- ZnRhY2 (P4/mmm, No. 123), neutral yttrium-on-zinc antisite defect, 32-atom cell, from the pure elements: GGA-PBE defect formation energy 2.1 eV
- Ag3Ca3AsP2 (P3, No. 143), neutral phosphorus vacancy (next to 6 Ag and 3 Ca), 27-atom cell, from the pure elements: SevenNet-l3i5 (machine-learned potential) defect formation energy 1.4 eV
- aluminum (Fm-3m, No. 225), neutral native aluminum interstitial, 36-atom cell, from the pure elements: MEAM (force field) defect formation energy 3.0 eV
- YMg (P-6m2, No. 187), neutral yttrium vacancy (next to 3 Mg and 9 Y), 24-atom cell, Mg-rich: GGA-PBEsol defect formation energy 1.0 eV
- ZrHf2C2N (P3m1, No. 156), neutral native carbon interstitial, under +2.4% of biaxial strain in the (0001) plane, 24-atom cell, from the pure elements: PET-MAD-S 1.6 (machine-learned potential) defect formation energy 3.5 eV
- ordered GaTe0.5Se0.5 (P-6m2, No. 187), neutral tellurium-on-selenium antisite defect, 32-atom cell, from the pure elements: PBE+D3(BJ) defect formation energy 0.5 eV
- AgKTe (P4/nmm, No. 129), neutral silver vacancy, 24-atom cell, from the pure elements: DFT-LDA (remark: doubtful: it includes the strain energy of another functional's geometry) defect formation energy 0.5 eV
- Cd3SSe2 (I-4m2), neutral Cd vacancy (next to 4 Se), 30-atom cell, from the pure elements: GGA-PBE (remark: doubtful: it includes the strain energy of another functional's geometry) defect formation energy 3.2 eV